First-principles data

a-GeSe, one He atom, static geometry at the minimum-energy site of one simulation cell, centre 3.37 Å from the closest atom of the guest-free glass, closest contact He···Se = 3.42 Å; r2SCAN+rVV10 (remark: a learned potential made the glass); atoms-in-molecules (AIM) charge on helium: -0.02 e; greatest distance moved by any atom of the glass: 0.05 Å; glass-network distortion energy ΔE$_{dist}$: 0.00 eV
Ti2N (P42/mnm), interstitial He, most stable site without zero-point energy, He next to 4 Ti and 1 N; DFT (r2SCAN); partial charge on helium from Bader analysis: -0.17 e; He Bader volume: 4.5 Å³